Compound, Case, Functional, Remark, Result
In-Ga-O in the amorphous phase (In:Ga at. ratio 1:5), "O atom (bonded to 1 In and 2 Ga; 3.82 Å from the defect) at interstitial H (charge -1; as a hydroxyl; nearest metals Ga at 2.5 Å, Ga at 2.5 Å, Ga at 2.6 Å, Ga at 2.6 Å and Ga at 2.9 Å)", r2SCAN meta-GGA, "not checked against measurements; a learned potential made the glass; metals trap two of the electrons, and in HSE06 such forms are almost never as stable as charge +1; includes a lasting rearrangement of the glass; without the cell's charged background, about 0.2 eV higher per unit of positive charge; with the core hole its sign may differ", "O 1s BE shift (initial state only) vs. mean O BE of the defect-free film 0.20 eV; ΔEB(O 1s, initial state) with respect to the same site in the defect-free cell -0.01 eV"
self-trapped holes (a peroxide at charge +2) in amorphous InGaZnO4 (cooled at 3 K/ps), "on atoms within a few Å of an O site at the top of the valence band, originally bonded to Ga at 1.86 Å, Zn at 2.01 Å, Ga at 2.08 Å, Zn at 2.16 Å, Fermi level at the conduction band minimum, against the perfect film", HISS, "a learned potential made the glass; not checked against measurements, and a related check on crystals missed; one site in one model", defect formation energy E^f[X^q] for q = +2 3.96 eV